DFT results

Within PET-OMAD-S (machine-learned potential), Zn3Au4Sc [P4/mmm, no. 123] is found to have a second-order elastic constant C44 of 45.70 GPa, a Voigt-Reuss-Hill Poisson ratio ν_VRH of 0.405, a longitudinal sound velocity v_l (polycrystalline) of 3.417 km s⁻¹, a transverse acoustic velocity v_T in polycrystalline form of 1.366 km s⁻¹ and a Debye temperature (elastic) of 182.1 K.

Zr2TiSe4Te2 [C2/m] was studied in rVV10, where its minimum optical phonon frequency ω_min at the Γ point (imaginary modes negative) equals 53.68 cm⁻¹.

Al2Ga2In3P7 [I-4m2, no. 119] was studied in hybrid DFT (HSE06), where its enthalpy of formation equals -0.48 eV/atom.

Pb3S2Se [C2/c, no. 15] was studied in PET-OMat-S (machine-learned potential), where its volume per atom equals 28.1 Å³ per atom.

Within DFT (r2SCAN), ScLuAs2O8 [I-4m2, no. 119] is found to have a lattice constant a of 6.853 Å, a lattice parameter c of 6.169 Å, a density ρ of 5.706 g/cc, an average distance from each atom to its closest neighbor of 1.772 Å, a shortest As–neighbor distance in the first coordination shell of 1.682 Å and a longest As–neighbour distance in the first coordination sphere of 1.689 Å.

Within r²SCAN+rVV10, HgLaAsO [P4/nmm, no. 129] is found to have a volume per atom of 20.4 Å³ per atom.

Al2AuAgS4 [I-4, no. 82] was studied in PBEsol+D3, where its K_0 equals 86 GPa.

Be2Zn3Se5 [R3m] was studied in DD-r²SCANH+SOC, where its computed direct band gap equals 3.414 eV.

Within MS-PBEl, SnAgPdHf [F-43m, no. 216] is found to have a volume per atom of 18.2 Å³ per atom.

PoGa2S4 [I4/m, no. 87] (+3.6% biaxial strain in the (001) plane) was studied in DFT (r2SCAN), where its energy difference ΔE with respect to the unstrained lattice equals 6.880 meV/atom and its mean biaxial stress (tension positive) equals 1.138 GPa.

Within MACE-MPA-0 (machine-learned potential), SnBaNa2Br6 [R3, no. 146] is found to have a minimum optical phonon frequency ω_min at the Γ point (imaginary modes negative) of 44.84 cm⁻¹.

Hg4Be2Se5Te [P3m1, no. 156] was studied in PET-OMAD-S (machine-learned potential), where its minimum optical phonon frequency ω_min at the Γ point (imaginary modes negative) equals 15.65 cm⁻¹.